r2SCAN predicts that a N–vacancy defect pair (N<sub>O</sub>–V<sub>O</sub>) in beta-Ga<sub>2</sub>O<sub>3</sub> (C2/m) (at O sites with 3 Ga neighbors (average 1.91 Å) and 4 Ga neighbors (average 2.01 Å), spin moment 1 μB in the 0 charge state and 0 μB in the -1 charge state, with the -1 charge state in a metastable structure) (remark: one charge is never the lowest (negative U); the host also self-traps holes; such energies were too low in their lab check) has an E<sub>em</sub>^vert (h⁺ capture, initial q = -1) of 1.28 eV.